{"compound": "CaAuAs", "space_group": "P31m", "system": "S substituting for As (next to 3 Au and 6 Ca), 1 in 9", "method": "GGA-PBEsol", "D(E) averaged from about 0.4 eV below to about 0.4 eV above E_F [states/eV per atom]": 0.194}
{"compound": "zinc-blende MnN", "method": "AM05", "remark": "doubtful: the average over energy may be far from the value at the Fermi level itself, and can even change the other way", "D(E) averaged from about 0.4 eV below to about 0.4 eV above E_F [states/eV per atom]": 0.928}
{"compound": "Ni2AuAgSn4", "space_group": "C2/m", "system": "neutral Au-on-Ni antisite, 32-atom cell", "method": "r²SCAN+rVV10", "D(E) averaged from about 0.4 eV below to about 0.4 eV above E_F [states/eV per atom]": 0.385}
{"compound": "Zr2TiCN2", "space_group": "P3m1", "system": "Mo substituting for Zr (next to 3 C and 3 N), 12.5% Mo", "method": "r²SCAN", "D(E) averaged from about 0.4 eV below to about 0.4 eV above E_F [states/eV per atom]": 0.308}
{"compound": "FePd2SeS", "space_group": "Ima2", "method": "r²SCAN-L", "D(E) averaged from about 0.4 eV below to about 0.4 eV above E_F [states/eV per atom]": 0.559}
{"compound": "La2PdZn", "space_group": "P2_1/m", "system": "Al dopant on a Zn site (Al_Zn), 1 in 8", "method": "optB88-vdW", "D(E) averaged from about 0.4 eV below to about 0.4 eV above E_F [states/eV per atom]": 0.972}
{"compound": "LiIr2AgO6", "space_group": "R3", "method": "LDA", "D(E) averaged from about 0.4 eV below to about 0.4 eV above E_F [states/eV per atom]": 0.644}
{"compound": "HfPd3Ga2", "space_group": "P-3m1", "system": "neutral Ga-site vacancy (V_Ga) (next to 3 Ga, 3 Hf and 8 Pd), 36-atom cell", "method": "r²SCAN+SOC", "D(E) averaged from about 0.4 eV below to about 0.4 eV above E_F [states/eV per atom]": 0.418}
{"compound": "TiNi3Zn2", "space_group": "P-3m1", "method": "WC", "D(E) averaged from about 0.4 eV below to about 0.4 eV above E_F [states/eV per atom]": 0.695}
{"compound": "ZnRu7Si8", "space_group": "I4/mmm", "system": "close pair", "method": "HSE", "D(E) averaged from about 0.4 eV below to about 0.4 eV above E_F [states/eV per atom]": 0.188}
{"compound": "WMo2VTe8", "space_group": "Pmm2", "system": "I dopant on a Te site (I_Te) (site 3 of 4), 1 in 16", "method": "r²SCAN+rVV10", "D(E) averaged from about 0.4 eV below to about 0.4 eV above E_F [states/eV per atom]": 0.159, "spin polarisation in the vicinity of the Fermi level [%]": -31.66, "total spin moment m_s of the cell [μ_B]": 1, "largest local spin magnetic moment μ_spin [μ_B]": 1.269}
{"compound": "Zr2InC", "space_group": "R-3m", "system": "neutral B interstitial defect (B_i), 52-atom cell", "method": "r²SCAN", "D(E) averaged from about 0.4 eV below to about 0.4 eV above E_F [states/eV per atom]": 0.311}
{"compound": "PtPd5Ag4", "space_group": "P4/mmm", "method": "GGA-PBEsol", "D(E) averaged from about 0.4 eV below to about 0.4 eV above E_F [states/eV per atom]": 0.860}
{"compound": "Pt2PdAu9", "space_group": "P4/mmm", "method": "r²SCAN", "D(E) averaged from about 0.4 eV below to about 0.4 eV above E_F [states/eV per atom]": 0.389}
{"compound": "Ba3MgAg2", "space_group": "P4/mmm", "system": "Cu dopant on an Ag site (Cu_Ag), 1 in 8", "method": "HSEsol", "D(E) averaged from about 0.4 eV below to about 0.4 eV above E_F [states/eV per atom]": 0.777}
{"compound": "ScRu2Ga2", "space_group": "P4/mbm", "system": "Cd dopant on a Ga site (Cd_Ga), 1 in 12", "method": "GGA-PBEsol", "D(E) averaged from about 0.4 eV below to about 0.4 eV above E_F [states/eV per atom]": 0.426}